{"formula": "Cs₃CePa₃Se₈", "sg": "R3̄m", "xc": "r2SCAN+rVV10", "sizes of spin moments (with spin-orbit coupling, Ce) [μB]": 1.06, "sizes of spin moments (with spin-orbit coupling, Pa) [μB]": 1.15, "net spin moment (with spin-orbit coupling) [μB per formula unit]": 5.76}
{"formula": "LuCuO2", "sg": "P63/mmc", "xc": "r2SCAN with spin–orbit coupling", "valence spin splitting [meV]": 0.00, "valence spin splitting coefficient α [eV Å]": 0.00, "conduction spin splitting [meV]": 0.00, "conduction spin splitting coefficient α [eV Å]": 0.00}